First-principles data

r2SCAN meta-GGA gives an O atom (bonded to 2 In and 1 Ga at 1.84 to 2.30 Å) in low-density a-InGaZnO4 model with ρ = 4.75 g·cm⁻³ (non-defective cell, melt-quench realization 1) (remark: such values missed their lab check; a learned potential made the glass; the sign means little, as η is near 1) a NQCC C_Q for ¹⁷O of 4.22 MHz and a quadrupolar asymmetry of 0.99. LAK on r²SCAN geometries gives an O atom (neighbours In at 2.07 Å (which has 5 O), In at 2.17 Å (6 O), In at 2.24 Å (6 O); 2.66 Å from the defect) at an O vacancy (charge +2; the missing O was bonded to 4 In; nearest metals In at 2.1 Å, In at 2.2 Å, In at 2.3 Å, In at 2.7 Å and In at 3.5 Å) in amorphous In2O3 (a-In2O3) (remark: such values missed their lab check; a learned potential made the glass; the structure isn't a minimum in HSE06; includes a lasting rearrangement of the glass) a NQCC C_Q for ¹⁷O of 4.11 MHz and a quadrupolar asymmetry of 0.71. r2SCAN meta-GGA predicts that an O atom (bonded to 4 In at 2.12 to 2.30 Å) in amorphous In-Ga oxide (In:Ga = 2:1) (defect-free, quenched sample 2) (remark: such values missed their lab check; a learned potential made the glass) has a NQCC C_Q for ¹⁷O of -2.02 MHz and a quadrupolar asymmetry of 0.83. HSE06 on r²SCAN geometries predicts that an O atom (bonded to 2 Ga and 2 Zn; 3.59 Å from the defect) at an O vacancy holding one H (charge -1; as H on metal; the missing O was bonded to 2 In and 2 Ga; nearest metals In at 2.0 Å, In at 2.3 Å, Ga at 2.3 Å, Ga at 2.3 Å and In at 2.9 Å) in non-crystalline In–Ga–Zn oxide with [In]:[Ga]:[Zn] = 3:2:1 (remark: such values missed their lab check; a learned potential made the glass; it may ionize in a larger cell; metals trap two of the electrons, and in HSE06 such forms are almost never as stable as charge +1) has a NQCC C_Q for ¹⁷O of 2.31 MHz. LAK on r²SCAN geometries gives an O atom (bonded to 3 In; 3.62 Å from the defect) at interstitial H (charge -1; as a hydroxyl; nearest metals Zn at 2.4 Å, Zn at 2.5 Å, In at 2.7 Å, In at 2.7 Å and In at 3.5 Å) in amorphous In-Zn oxide (In:Zn = 5:1) (remark: such values missed their lab check; a learned potential made the glass; it may ionize in a larger cell; metals trap two of the electrons, and in HSE06 such forms are almost never as stable as charge +1; includes a lasting rearrangement of the glass) a NQCC C_Q for ¹⁷O of 4.43 MHz. r2SCAN meta-GGA gives an O atom (bonded to 2 In and 2 Zn; 2.77 Å from the defect) at interstitial H (charge +1; as a hydroxyl; nearest metals Zn at 2.5 Å, Zn at 2.6 Å, Zn at 2.6 Å, Zn at 2.9 Å and Zn at 3.0 Å) in non-crystalline In–Ga–Zn oxide with [In]:[Ga]:[Zn] = 1:1:2 (remark: such values missed their lab check; a learned potential made the glass; includes a lasting rearrangement of the glass) a NQCC C_Q for ¹⁷O of -3.25 MHz and a quadrupolar asymmetry of 0.77. r2SCAN meta-GGA gives an O atom (neighbours In at 2.03 Å (which has 5 O), In at 2.07 Å (6 O), In at 2.14 Å (6 O); 3.11 Å from the defect) at an O vacancy holding one H (charge +1; as H on metal; the missing O was bonded to 3 In and 1 Zn; nearest metals In at 2.0 Å, In at 2.3 Å, In at 2.5 Å, Zn at 2.6 Å and Zn at 2.6 Å) in amorphous ternary oxide containing indium and zinc in a mole ratio of 1 to 1 (remark: such values missed their lab check; a learned potential made the glass) a NQCC C_Q for ¹⁷O of 5.33 MHz and a quadrupolar asymmetry of 0.55. HSE06 on r²SCAN geometries predicts that an O atom (bonded to 2 In, 1 Ga and 1 Zn; 3.84 Å from the defect) at an O vacancy (charge +2; the missing O was bonded to 1 In, 1 Ga and 1 Zn; nearest metals Zn at 2.4 Å, In at 2.5 Å, Ga at 2.8 Å, Zn at 3.1 Å and Zn at 3.3 Å) in amorphous In-Ga-Zn oxide (In:Ga:Zn = 1:3:2) (remark: such values missed their lab check; a learned potential made the glass) has a NQCC C_Q for ¹⁷O of 2.71 MHz. LAK on r²SCAN geometries predicts that an O atom (bonded to 4 In at 2.10 to 2.38 Å) in non-crystalline In–Ga–Zn oxide with [In]:[Ga]:[Zn] = 2:1:1 (non-defective cell, melt-quench realization 1) (remark: such values missed their lab check; a learned potential made the glass; the sign means little, as η is near 1) has a NQCC C_Q for ¹⁷O of -1.25 MHz. LAK on r²SCAN geometries predicts that an O atom (neighbours In at 2.10 Å (which has 5 O), In at 2.17 Å (6 O), In at 2.18 Å (4 O), In at 2.42 Å (6 O); 2.59 Å from the defect) at interstitial H (charge -1; as H on metal; nearest metals In at 1.9 Å, In at 2.0 Å, Ga at 2.8 Å, In at 3.0 Å and In at 3.1 Å) in amorphous In-Ga-Zn oxide (In:Ga:Zn = 4:1:1) (remark: such values missed their lab check; a learned potential made the glass; usually not the lowest form at this charge) has a NQCC C_Q for ¹⁷O of 2.47 MHz and a quadrupolar asymmetry of 0.59. r2SCAN meta-GGA predicts that an O atom (bonded to 4 In; 2.67 Å from the defect) at an O vacancy holding one H (charge +1; as H on metal; the missing O was bonded to 4 In; nearest metals In at 2.2 Å, In at 2.2 Å, In at 2.3 Å, In at 2.3 Å and In at 3.4 Å) in non-crystalline In–Ga–Zn oxide with [In]:[Ga]:[Zn] = 10:1:1 (remark: such values missed their lab check; a learned potential made the glass) has a NQCC C_Q for ¹⁷O of -1.57 MHz and a quadrupolar asymmetry of 0.68. HSE06 on r²SCAN geometries predicts that an O atom (bonded to 1 In, 1 Ga and 2 Zn; 2.98 Å from the defect) at an O vacancy holding one H (charge +1; as H on metal; the missing O was bonded to 1 In, 1 Ga and 1 Zn; nearest metals Ga at 1.6 Å, Zn at 2.0 Å, In at 2.4 Å, Zn at 3.5 Å and Zn at 3.7 Å) in non-crystalline In–Ga–Zn oxide with [In]:[Ga]:[Zn] = 2:1:2 (remark: such values missed their lab check; a learned potential made the glass; the sign means little, as η is near 1) has a NQCC C_Q for ¹⁷O of -2.36 MHz. r2SCAN meta-GGA predicts that an O atom (bonded to 1 In and 3 Zn; 3.27 Å from the defect) at an O vacancy holding two H (charge +2; as one H on metal and a hydroxyl; the missing O was bonded to 1 In and 3 Zn; nearest metals Zn at 1.9 Å, Zn at 1.9 Å, In at 2.4 Å, Zn at 2.5 Å and Zn at 3.0 Å) in amorphous ternary oxide containing indium and zinc in a mole ratio of 1 to 3 (remark: such values missed their lab check; a learned potential made the glass) has a NQCC C_Q for ¹⁷O of 3.77 MHz and a quadrupolar asymmetry of 0.55. HSE06 on r²SCAN geometries predicts that an O atom (bonded to 1 In and 3 Zn; 3.59 Å from the defect) at an O vacancy holding one H (charge +1; as H on metal; the missing O was bonded to 1 In, 1 Ga and 1 Zn; nearest metals Ga at 1.8 Å, In at 2.0 Å, Zn at 2.8 Å, In at 3.4 Å and Zn at 3.7 Å) in non-crystalline In–Ga–Zn oxide with [In]:[Ga]:[Zn] = 5:1:6 (remark: such values missed their lab check; a learned potential made the glass; the sign means little, as η is near 1) has a NQCC C_Q for ¹⁷O of -1.64 MHz. LAK on r²SCAN geometries predicts that an O atom (bonded to 4 In; 2.57 Å from the defect) at an O vacancy (charge +2; the missing O was bonded to 4 In; nearest metals In at 2.3 Å, In at 2.4 Å, In at 2.5 Å, In at 2.6 Å and In at 3.6 Å) in non-crystalline In–Ga–Zn oxide with [In]:[Ga]:[Zn] = 3:1:1 (remark: such values missed their lab check; a learned potential made the glass) has a NQCC C_Q for ¹⁷O of -2.17 MHz. LAK on r²SCAN geometries predicts that an O atom (neighbours Ga at 1.81 Å (which has 4 O), Ga at 1.89 Å (6 O), In at 2.03 Å (5 O); 2.52 Å from the defect) at an O vacancy (charge 0; the missing O was bonded to 2 In and 2 Ga; nearest metals Ga at 1.8 Å, In at 1.8 Å, Ga at 2.2 Å, In at 2.8 Å and Ga at 3.5 Å) in amorphous ternary oxide containing indium and gallium in a mole ratio of 1 to 2 (remark: such values missed their lab check; a learned potential made the glass; includes a lasting rearrangement of the glass) has a NQCC C_Q for ¹⁷O of 4.90 MHz and a quadrupolar asymmetry of 0.10.